Calculated properties

According to DFT (r2SCAN), Ba4PI4Br (No. 12) (biaxially strained by -1.6% in the (100) plane) has a longest I bond length in the first coordination shell of 3.630 Å and a perpendicular strain ε⊥ along the (100) normal of 0.623 %.
According to r2SCAN+D3(BJ), LuBrI2 (No. 11) (biaxially strained by +1.5% in the (010) plane) has a longest I bond length in the first coordination shell of 3.027 Å and a perpendicular strain ε⊥ along the (010) normal of -0.266 %.
According to r2SCAN+D3(BJ), KSnFI2 (P21/m) (+3% biaxial strain in the (001) plane) has a longest I bond length in the first coordination shell of 3.212 Å and a perpendicular strain ε⊥ along the (001) normal of -2.866 %.
At the rVV10 level, IBr (iodine bromide) (No. 14) (under 4 GPa) shows a longest I bond length in the first coordination shell of 2.944 Å and a change in cell volume of -15.10 %.
At the rVV10 level, I (iodine) (No. 13) (biaxially strained by -2% in the (001) plane) shows a longest I bond length in the first coordination shell of 3.006 Å and a perpendicular strain ε⊥ along the (001) normal of 2.752 %.
According to DFT (r2SCAN), Rb2NaGaI4 (No. 10) (under 2 GPa) has a longest I bond length in the first coordination shell of 3.546 Å and a change in cell volume of -10.47 %.
According to r2SCAN+D3(BJ), ordered Si0.75Ge0.25TeI (No. 1) has a longest I bond length in the first coordination shell of 2.529 Å.
According to HSE06+D3, CaClI (C2/m) (at 1 GPa) has a longest I bond length in the first coordination shell of 3.123 Å and a change in cell volume of -7.151 %.